DFT results

When the reaction Si-N + CH3OH → Si-OCH3 + H-N of one molecule with one Si-N bond in Si36N22C28H54 model of a-SiCN:H at 39 at% H (at one 1.79 Å bond selected for low product energy, attacked Si coordinated by 4 N, leaving N by 3 Si, Si–N–Si angles of 112° and 127° to the breaking bond) is calculated with rev-vdW-DF2 on r2SCAN+rVV10 geometries (remark: the same calculation in r2SCAN+rVV10 missed its lab check on reaction energies; the glass is a bond-switching model), the product-state energy with the free molecule plus empty glass as the zero of energy (negative = more stable) is -1.60 eV.
When Ti on Hf's site in HfZrO4 (space group Pc) (an ordered alloy, in its lowest form at each charge) is calculated with hybrid DFT (HSE06) (remark: the supercell may bias an open shell's anisotropy; not checked against measurements), the ε(0/-1) − E_VBM at ΔV/V = -1.5% (hydrostatic) is 3.777 eV, the ε(0/-1) − E_VBM at ΔV/V = +1.5% (hydrostatic) is 3.666 eV, the ε(0/-1) − E_VBM at -2% biaxial (001) strain is 3.815 eV, the ε(0/-1) − E_VBM at +2% biaxial (001) strain is 3.686 eV, the ε(0/-1) − E_VBM under [100] uniaxial stress at -1% strain is 3.684 eV and the ε(0/-1) − E_VBM under [100] uniaxial stress at +1% strain is 3.747 eV.
We ran LAK with a full core hole on r2SCAN geometries on an O atom (neighbours Ga at 1.86 Å (which has 5 O), Zn at 1.97 Å (4 O), Zn at 2.14 Å (5 O), In at 2.20 Å (5 O)) in amorphous InGaZnO4 (a-InGaZnO4) (quenched structure 6, no defects, broadening of 1 eV, energy axis shifted so the ZnO peak matches experiment) (remark: not checked against measurements; a learned potential made the glass) and found that its maximum cross-section σ_max of the 1st of 3 O K-edge absorption peaks is 1.01 Mb, its cross section at the 2nd of 3 maxima in the O K-edge NEXAFS is 0.98 Mb and its maximum cross-section of the 3rd of 3 peaks in the O K-edge absorption spectrum is 0.63 Mb.
When La_C in cubic diamond (C) (-1 charge state, excluding phonon scattering by free carriers) is calculated with PBEsol (partly with r2SCAN force constants) + T-matrix and Boltzmann transport (remark: the same calculation in r2SCAN missed its lab check on dopants that give free carriers; rough, as it's largely extrapolated to long waves; from a small supercell, whose images affect the defect strongly), the lattice thermal conductivity at 300 K for a defect concentration of 1 × 10²¹ cm⁻³ is 76.2 W/(m K).